Br substituting for Se (site 3 of 4) in W3MoSe4Te4 (P3m1) (1 in 12) was studied in PBE+D3(BJ) (remark: doubtful), where its total spin moment per cell equals 0.364 μ_B and its largest single-site spin moment (m$_{max}$) equals 0.065 μ_B.
Within PET-OMat-S (machine-learned potential), the (010) face of Si$_{2}$N$_{2}$O (Cmc2$_{1}$, no. 36) (5.5-Å-thick slab) is found to have a surface energy γ of 2.03 J/m^2.
Within GGA-PBEsol, the (101) face of Bi$_{2}$O$_{2}$Te (I4/mmm, no. 139) (7.6-Å-thick slab) is found to have a surface energy γ of 0.52 J/m^2.
A sheet of WMoS$_{2}$Se$_{2}$ (Cm, no. 8) (1L) was studied in r2SCAN+D3(BJ), where its valence band maximum below the vacuum level equals 5.67 eV.
The (001) face of Pt$_{3}$Au (C2/c, no. 15) (6.9-Å-thick slab) was studied in GGA-PBEsol, where its work function equals 5.85 eV.
Within PET-OMat-S+D3(BJ) (machine-learned potential), CuInP$_{2}$Se$_{6}$ (P$\bar{3}$1c, no. 163) is found to have a V/N of 22.9 Å3/atom.
Within GGA-PBEsol, Au substituting for Cu in AgCuSn (I4/mmm) (25% Au) is found to have a density of states N(E) averaged over approximately E$_{F}$ ± 0.4 eV of 0.333 states/eV per atom.
Within PBEsol+D3(BJ), a neutral O-site vacancy (V$_{\mathrm{O}}$) (site 2 of 3) in ordered Ba$_{0.2}$Sr$_{0.8}$O (Immm, no. 71) (supercell size: 30 atoms, reference: pure elements) (remark: doubtful: it includes the strain energy of another functional's geometry) is found to have an E$_{form}$ of 7.14 eV.
SnPt$_{2}$Se$_{6}$ (C2/m, no. 12) was studied in PBE+D3(BJ), where its lattice parameter a equals 11.43 Å, its lattice parameter b equals 3.764 Å and its length of lattice vector c equals 10.28 Å.
A sheet of In2Ga2Te3Se was studied in HSE06 (remark: doubtful), where its valence band maximum below the vacuum level equals 5.82 eV.
Within GGA-PBEsol, the (100) face of Si$_{2}$CGe (P$\bar{4}$m2, no. 115) (5.2-Å-thick slab) is found to have a density of states N(E) averaged over approximately E$_{F}$ ± 0.2 eV of 0.375 states/eV per atom.
Within HSE06, Ga2AlAs2Sb (P3m1) is found to have a calculated lowest direct band-gap energy E$_{dir}$ of 0.695 eV.
Within LDA, the (11-20) surface of InGaAlAs3 (P3m1) (6.3 Å film) is found to have a valence band maximum below the vacuum level of 5.25 eV.
A sheet of hexagonal graphite (C) (number of layers: 4) was studied in rev-vdW-DF2, where its lowest optical-branch frequency at the BZ center (negative for an imaginary mode) equals 19.90 cm^-1.
The (100) face of TlGaSe$_{2}$ (I4/mcm, no. 140) (7.8-Å-thick slab) was studied in r²SCAN, where its electron affinity equals 4.78 eV.
Within GGA-PBEsol, a neutral Co-on-Fe antisite (Co$_{\mathrm{Fe}}$) in B2 CoFe (Pm$\bar{3}$m, no. 221) (32-atom supercell, Co-rich conditions) is found to have an E$_{form}$ of 0.25 eV.
A neutral In vacancy (site 1 of 2) in InGaAlN3 (Cm) (24-atom cell) was studied in PBE+D4, where its total spin moment per cell equals 3 μ_B and its largest single-site spin moment (m$_{max}$) equals 0.515 μ_B.
Within GGA-PBE, the (010) face of PtNiSi$_{2}$ (Pmn2$_{1}$, no. 31) (10.7-Å-thick slab) is found to have a density of states N(E) averaged over approximately E$_{F}$ ± 0.2 eV of 0.346 states/eV per atom.
Within r²SCAN, the (100) surface of ZrTiO4 (Pmma) (5.8 Å film) is found to have a valence band maximum below the vacuum level of 6.70 eV.
Within PBE+D3(BJ), a sheet of 2H-SnS$_{2}$ (P$\bar{3}$m1, no. 164) (1L) is found to have a calculated bandgap of 1.57 eV. Experiment gives SnS2 (P-3m1) a band gap of 2.27 eV (monolayer).
A (10-10) film of TaMo$_{3}$N$_{4}$ (~7 Å thick, outermost N replaced by C) was studied in LDA, where its work function equals 5.04 eV.
Within WC, the (11-20) surface of GeSi5 (P3m1) (5.9 Å film, hydrogen-capped) is found to have an electron affinity of 3.33 eV.
Within GGA-PBE, a neutral O-site vacancy (V$_{\mathrm{O}}$) (next to 2 Ge and 1 Si) in ordered Ge$_{0.5}$Si$_{0.5}$O$_{2}$ (P$\bar{4}$2$_{1}$m, no. 113) (supercell size: 24 atoms, reference: pure elements) is found to have an E$_{form}$ of 4.42 eV.
Hf substituting for Nb in Ba4Nb2O9 (P63/m) (1 in 4) was studied in HSE03, where its calculated largest spacing between adjacent energy levels near the Fermi level equals 4.635 eV, its calculated energy gap between occupied and unoccupied states equals 0.047 eV, its total spin moment per cell equals 1 μ_B and its largest single-site spin moment (m$_{max}$) equals 0.160 μ_B.